DFT results

r2SCAN predicts that a Zn atom (bonded to 3 O; to 4 O without the defect; 3.32 Å from the defect) at interstitial H (charge -1; as a hydroxyl; nearest metals Ga at 2.5 Å, Ga at 2.7 Å, In at 2.7 Å, Ga at 3.3 Å and Zn at 3.3 Å) in InGaZnO<sub>4</sub> in a low-density amorphous state at 5.24 g/cm³ (remark: not checked against measurements; a learned potential made the glass; metals trap two of the electrons, and in HSE06 such forms are almost never as stable as charge +1; includes a lasting rearrangement of the glass; without the cell's charged background, about 0.2 eV higher per unit of positive charge; with the core hole its sign may differ) has an initial-state Zn 1s binding-energy shift (relative to its element's mean in the defect-free film) of 0.32 eV and an initial-state Zn 1s binding-energy shift (relative to the same atom without the defect) of 0.46 eV. r2SCAN+rVV10//rev-vdW-DF2 gives the reaction Ru(acac)3* → Ru(CH3C(O)CHC(CH2)O)(acac)2* + H* on Ru(0001) precovered with 3.8 NH per nm² (1.59 nm² cell, acac: acetylacetonate) (remark: the same calculation in rev-vdW-DF2 missed its lab check on clean surfaces' barriers; any barrier to entering the layer is left out) an energy of the transition state relative to the gas-phase reactant of -2.72 eV. r2SCAN+rVV10 gives an N atom (in C6H18N3Zr; bonded to 2 C and Zr) of reacted Zr(NMe2)4 (split into C6H18N3Zr (on O and Zr) and C2H6N (on Zr)) on bare monoclinic ZrO2(-111) (coverage 0.75 per nm²) (remark: other products may be lower) a bond length N-C of 1.45 Å, a bond length N-Zr of 2.06 Å and a height above the adsorbate-free surface's top heavy atom of 3.0 Å. B2GP-PLYP-D3(BJ)//ωB97X-D3(BJ) predicts that gaseous Ta(NtBu)(NEt2) (name: (tert-butylimido)(diethylamido)tantalum) (remark: not checked against measurements) has a vertical ionization energy of 5.91 eV, an adiabatic ionization energy (the cation is rearranged) of 5.66 eV, a vertical electron affinity of 0.24 eV, an adiabatic electron affinity of 0.49 eV and an anion vertical detachment energy of 0.96 eV. RPBE//r2SCAN+rVV10 gives the reaction O-SiMe2(NMe2)* + O3 → O-SiMe(NMe2)(CH2-OOOH)* (oxidant's insertion; following O-H* + SiMe2(NMe2)2 → O-SiMe2(NMe2)* + HNMe2; the grafted Si is bonded to one O of the surface) on α-cristobalite SiO<sub>2</sub>(101) surface with a single-silanol density of 4.9 nm⁻² (1.63 nm² cell) (remark: not checked against measurements; an electron probably moves on adsorption; one determinant describes ozone poorly; the surface has already gained unpaired spins) an activation barrier (from the adsorbed state) of 1.06 eV. r2SCAN+rVV10 predicts that polar orthorhombic (Pca21) ZrO2 with La on 3.12% of the cation sites, Y on 3.12% of the cation sites and compensating vacancies on 1.56% of the O sites (stress-free, one quasi-random Zr30LaYO63 cell, uniform polarization reversal with oxygen crossing the cation planes, through Pbcm) has a volume per cation site (at the transition state) of 33.59 Å³ and a calculated band gap (at the transition state) of 3.80 eV. r2SCAN predicts that interstitial H in monoclinic HfO2 [P21/c] (charge +1, atom: Hf with 7 O at 2.07 to 2.18 Å and 1 H at 2.35 Å, 2.3 Å from the defect) has a Bader charge of Hf (ground state) of 2.64 e and a change in the Bader charge of Hf (from the perfect crystal) of -0.01 e. HSE06 predicts that C on Al's site next to a vacancy of O in α-Al2O3 [R-3c] (charge 0, spin 1/2, about C1 symmetry, nucleus: O with 1 C at 1.47 Å and 3 Al at 1.94 to 2.13 Å, 1.47 Å from the atom with the most spin) (remark: this charge is never the stable one) has an isotropic ¹⁷O hyperfine coupling a of -9.46 MHz, an axial ¹⁷O hyperfine coupling b (A∥ = a + 2b) of -8.10 MHz, a quadrupole coupling eQVzz/h of ¹⁷O of -8.73 MHz, a field-gradient asymmetry η of 0.24, a net spin on the atom (in its Voronoi cell) of 0.042 electrons and a net s spin on the atom (in its PAW sphere) of 0.001 electrons. RPBE on r2SCAN geometries gives substitutional Rh on the Cu site at the (111) extrinsic stacking fault in copper [Fm-3m, no. 225] (remark: not checked against measurements) a segregation energy (on the site nearest the fault plane, negative if bound) of 0.021 eV and a segregation energy (on the lowest site near the fault, negative if bound) of 0.008 eV. ωB97M-V//r2SCAN+rVV10 with a CCSD(T) cluster correction predicts that the reaction SiH2Cl* → SiH* + HCl(g) (elimination from an adsorbed fragment; the group's Cl leaves with one of its own H atoms) at the two atoms of one dimer (Ge-SiH2Cl and Ge-H) on otherwise H-passivated Ge(001)-2×1 surface (2.56 nm² cell) (remark: not checked against measurements) has an activation barrier (from the start of the path) of 3.22 eV and a reverse barrier (from the adsorbed products) of 0.60 eV. B3LYP-D4/C-PCM predicts that the first transition state in the aqueous cleavage of the Si-O bond of C8H24O4Si4 (SMILES C[Si]1(C)O[Si](C)(C)O[Si:1](C)(C)[O:2][Si](C)(C)O1, between its mapped atoms) by OH⁻ (3 further explicit waters, etchant at 1 mol/L, associative path; at this point: Si-O forms) has a Si-O distance (bond to the leaving group) of 1.721 Å, a magnitude of the imaginary frequency of 137 cm-1, a Si-O distance (forming bond) of 2.354 Å and an angle between the forming bond and the bond to the leaving group of 178 degrees. rev-vdW-DF2//r2SCAN+rVV10 gives CO on the bare (10-10) surface of wurtzite ZnO (coverage 0.75 per nm², intact) an adsorption energy (negative if bound) of -0.57 eV. RPBE gives tungsten silicide [I4/mmm, no. 139] (C11b structure, under a constant hydrostatic pressure of 8 GPa, in tension along [100], other stresses relaxed, stress and strain counted from the hydrostatic state) (remark: past the first instability in r2SCAN) a true tensile stress (at 13.8% tensile strain) of 37.2 GPa, a true tensile stress (at 14.5% tensile strain) of 37.4 GPa, a true tensile stress (at 15% tensile strain) of 37.2 GPa, a true tensile stress (at 15.6% tensile strain) of 36.6 GPa, a true tensile stress (at 16.2% tensile strain) of 35.6 GPa and a true tensile stress (at 17.5% tensile strain) of 32.3 GPa. r2SCAN+rVV10 predicts that a single Ir atom adsorbed on clean MgO(100) (remark: this method missed its lab check on metal adatoms) has an adsorption energy from the free atom (negative if bound) of -2.081 eV. RPBE//rev-vdW-DF2 predicts that H atom transfer from adsorbed CH<sub>3</sub>CHCH<sub>3</sub> to the Al-terminated Al<sub>3</sub>Ti(110) surface, leaving CH<sub>3</sub>CHCH<sub>2</sub>* has an activation barrier from the adsorbed reactant of 1.41 eV. r2SCAN-D4//ωB97X-D3(BJ) gives the metathesis reaction Nb(CH3)3Cl2 + AlCl3 → Nb(CH3)2Cl3 + Al(CH3)Cl2 in the gas phase (remark: not checked against measurements) a reaction enthalpy at 298 K of -15.2 kJ/mol. optB88-vdW//rev-vdW-DF2 predicts that the reaction Al(CH3CH(CH2)CH3)(CH3CH(CH3)O)* → Al(CH3CH(CH2)CH3)* + CH3CH(CH3)O* on Al-terminated γ-TiAl(110) (remark: the same calculation in rev-vdW-DF2 missed its lab check) has an activation barrier from the adsorbed reactant of 0.60 eV. CCSD(T)//ωB97X-D3(BJ) gives the gas-phase dissociation isoprene → CH3CCH2 + C2H3 (parent molecule: 2-methyl-1,3-butadiene) (remark: not checked against measurements) a bond dissociation energy at 0 K of 4.81 eV. harmonic transition-state theory on optB88-vdW//rev-vdW-DF2 predicts that CHCC* → CH* + C2* on Co(0001) (remark: the same calculation in rev-vdW-DF2 missed its lab check on barriers) has a log10 of the forward rate constant in s⁻¹ (200 °C) of 1.9, a log10 of the forward rate constant in s⁻¹ (300 °C) of 3.8, a log10 of the forward rate constant in s⁻¹ (400 °C) of 5.1 and a log10 of the backward rate constant in s⁻¹ (300 °C, per site at unit coverages) of 4.6. rev-vdW-DF2 predicts that the reaction RuCl4* + Al* → RuCl3* + AlCl* on Al-terminated RuAl(100) (remark: the saddle is only one stage's, and another may be higher; DFT didn't follow the whole path) has a Ru-Cl distance in the transition state (breaking bond) of 2.40 Å, a Cl-Al distance in the transition state (forming bond) of 3.25 Å, a magnitude of the transition state's imaginary frequency (rigid slab) of 48 cm-1, a net Bader charge on the adsorbate in the transition state of -2.69 e and a zero-point correction to the forward barrier of -0.01 eV. harmonic transition-state theory on optB88-vdW//rev-vdW-DF2 predicts that the surface reaction Ti(NH)I* + H* ⟶ Ti(NH)* + HI* on the N/Ti-terminated TiN(100) slab (remark: the same calculation in rev-vdW-DF2 missed its lab check on barriers; no saddle, and the path may rise further) has a log10 of the forward rate constant in s⁻¹ (200 °C, per site at unit coverages) of -13.8, a log10 of the forward rate constant in s⁻¹ (300 °C, per site at unit coverages) of -8.8, a log10 of the forward rate constant in s⁻¹ (400 °C, per site at unit coverages) of -5.3 and a log10 of the backward rate constant in s⁻¹ (300 °C, per site at unit coverages) of 13.1. B3LYP-D4/C-PCM gives the second transition state in the aqueous cleavage of the Si-O bond of Si(CH3)(OH)2-OSiH3 (a cluster model of a low-k organosilicate) by HF (3 further explicit waters, etchant at 1 mol/L, associative path; at this point: H transfer) a Si-O distance (bond to the leaving group) of 1.913 Å and a magnitude of the imaginary frequency of 507 cm-1. rev-vdW-DF2 gives the C<sub>2</sub>H<sub>4</sub> adsorbate on Mo(321) a shortest bond from adsorbate C to surface Mo of 2.33 Å, a shortest bond from adsorbate H to surface Mo of 2.09 Å, a longest C-H bond length within the adsorbate of 1.14 Å and a C-C bond length within the adsorbate of 1.52 Å. r2SCAN-D4//ωB97X-D3(BJ) gives the gas-phase ion-pair formation e⁻ + Ir(Me-amd)(CO)2 → Ir(Me-amd)(CO)⁻ (rearranged) + CO⁺ + e⁻ (Me-amd: N,N'-dimethylacetamidinato) (remark: not checked against measurements) a thermochemical threshold energy at 0 K of 15.63 eV.